First-principles data

bimolecular gas-phase exchange Rh(CH2CHCH2)(CO)2 + Al(CH3)3 → Rh(CH3)(CO)2 + Al(CH2CHCH2)(CH3)2 / ωB97X-D3(BJ) / transition-state entropy at 298 K and 1 bar (relative to the separated reactants, singlet path, step 1 of 2): -208.5 J/(mol K) / zero-point contribution to the transition-state enthalpy (relative to the separated reactants, singlet path, step 1 of 2): 7.9 kJ/mol
gas-phase reaction Si(OCH3)3(CH2CH2CH3) + cyclo[OSiH2OSiH2OSiH2] → Si(OCH3)2(CH2CH2CH3)(OSiH2OSiH2OSiH2OCH3), second reactant: a molecular model of a siloxane ring of three Si; surface modeled: silica / ωB97X-D3(BJ) / transition-state entropy at 298 K and 1 bar (relative to the separated reactants, singlet path, step 1 of 2): -214.8 J/(mol K) / zero-point contribution to the transition-state enthalpy (relative to the separated reactants, singlet path, step 1 of 2): 8.2 kJ/mol
gas-phase reaction Ru(C2H5)Cp(CO)2 + HOSiH2OSiH2OH → Ru(OSiH2OSiH2OH)Cp(CO)2 + C2H6, second reactant: a molecular model of a pair of neighbouring silanols; surface modeled: silica / ωB97X-D3(BJ) / transition-state entropy at 298 K and 1 bar (relative to the separated reactants, singlet path, step 1 of 2): -197.6 J/(mol K) / zero-point contribution to the transition-state enthalpy (relative to the separated reactants, singlet path, step 1 of 2): -8.2 kJ/mol
the gas-phase ligand exchange Rh(C2H4)2Cp + AlH3 → RhH(C2H4)2 + AlH2Cp / ωB97X-D3(BJ) / transition-state entropy at 298 K and 1 bar (relative to the separated reactants, singlet path, step 1 of 2): -166.7 J/(mol K) / zero-point contribution to the transition-state enthalpy (relative to the separated reactants, singlet path, step 1 of 2): 6.4 kJ/mol
insertion channel of the gas-phase SiH2 + HfF4 reaction leading to Hf(SiH2F)F3 / ωB97X-D3(BJ) / transition-state entropy at 298 K and 1 bar (relative to the separated reactants, singlet path, step 2 of 2): -146.0 J/(mol K) / zero-point contribution to the transition-state enthalpy (relative to the separated reactants, singlet path, step 2 of 2): 14.9 kJ/mol
gas-phase protolysis Pt(MeCp)(CH3)3 + HCl → Pt(MeCp)(CH3)2Cl + CH4 / ωB97X-D3(BJ) / transition-state entropy at 298 K and 1 bar (relative to the separated reactants, singlet path, step 2 of 2): -155.0 J/(mol K) / zero-point contribution to the transition-state enthalpy (relative to the separated reactants, singlet path, step 2 of 2): 12.3 kJ/mol
bimolecular gas-phase exchange Rh(CH2CHCH2)(CO)2 + BH3 → RhH(CO)2 + BH2CH2CHCH2 / ωB97X-D3(BJ) / transition-state entropy at 298 K and 1 bar (relative to the separated reactants, singlet path, step 1 of 2): -140.4 J/(mol K) / zero-point contribution to the transition-state enthalpy (relative to the separated reactants, singlet path, step 1 of 2): 7.4 kJ/mol
gas-phase ligand exchange CoCp2 + AlCl3 → CoCpCl + AlCpCl2 / ωB97X-D3(BJ) (remark: spin-contaminated) / transition-state entropy at 298 K and 1 bar (relative to the separated reactants, doublet path, step 2 of 2): -174.2 J/(mol K) / zero-point contribution to the transition-state enthalpy (relative to the separated reactants, doublet path, step 2 of 2): 2.9 kJ/mol
gas-phase ligand exchange Ir(EtCp)(chd) + Al(CH3)3 → Ir(CH3)(chd) + Al(EtCp)(CH3)2, chd: 1,3-cyclohexadiene / ωB97X-D3(BJ) / transition-state entropy at 298 K and 1 bar (relative to the separated reactants, singlet path, step 1 of 2): -208.6 J/(mol K) / zero-point contribution to the transition-state enthalpy (relative to the separated reactants, singlet path, step 1 of 2): 6.7 kJ/mol
the gas-phase ligand exchange WCl6 + AlH3 → WHCl5 + AlH2Cl / ωB97X-D3(BJ) / transition-state entropy at 298 K and 1 bar (relative to the separated reactants, singlet path): -127.4 J/(mol K) / zero-point contribution to the transition-state enthalpy (relative to the separated reactants, singlet path): 7.8 kJ/mol
gas-phase silylation Ir(acac)(CO)2 + SiH4 → Ir(SiH3)(CO)2 + Hacac, Hacac: acetylacetone (enol), acac: acetylacetonate / ωB97X-D3(BJ) / transition-state entropy at 298 K and 1 bar (relative to the separated reactants, singlet path, step 2 of 2): -119.3 J/(mol K) / zero-point contribution to the transition-state enthalpy (relative to the separated reactants, singlet path, step 2 of 2): -5.1 kJ/mol
bimolecular oxidative-addition reaction between RhCl(CO)2(g) and SiH4(g) producing RhH(SiH3)Cl(CO)2(g) / ωB97X-D3(BJ) / transition-state entropy at 298 K and 1 bar (relative to the separated reactants, singlet path, step 2 of 2): -147.2 J/(mol K) / zero-point contribution to the transition-state enthalpy (relative to the separated reactants, singlet path, step 2 of 2): 6.7 kJ/mol
the gas-phase ligand exchange Ir(acac)(CO)2 + SiCl4 → IrCl(CO)2 + SiCl3OC(CH3)(CHC(CH3)(O)), acac: acetylacetonate / ωB97X-D3(BJ) / transition-state entropy at 298 K and 1 bar (relative to the separated reactants, singlet path, step 1 of 2): -184.0 J/(mol K) / zero-point contribution to the transition-state enthalpy (relative to the separated reactants, singlet path, step 1 of 2): 1.6 kJ/mol
gas-phase ligand exchange between Rh(CH2CHCH2)3 and SiH3N(CH3)2 to give Rh(CH2CHCH2)2(N(CH3)2) and SiH3CH2CHCH2 / ωB97X-D3(BJ) / transition-state entropy at 298 K and 1 bar (relative to the separated reactants, singlet path, step 2 of 2): -180.9 J/(mol K) / zero-point contribution to the transition-state enthalpy (relative to the separated reactants, singlet path, step 2 of 2): -0.6 kJ/mol
addition channel of the gas-phase MoOCl4 + BCl3 reaction leading to Mo(BCl2O)Cl5 / ωB97X-D3(BJ) / transition-state entropy at 298 K and 1 bar (relative to the separated reactants, singlet path, step 2 of 2): -177.3 J/(mol K) / zero-point contribution to the transition-state enthalpy (relative to the separated reactants, singlet path, step 2 of 2): 2.9 kJ/mol
bimolecular oxidative-addition reaction between Ru(CO)3(g) and CH4(g) producing RuH(CH3)(CO)3(g) / ωB97X-D3(BJ) / transition-state entropy at 298 K and 1 bar (relative to the separated reactants, singlet path): -145.6 J/(mol K) / zero-point contribution to the transition-state enthalpy (relative to the separated reactants, singlet path): -2.5 kJ/mol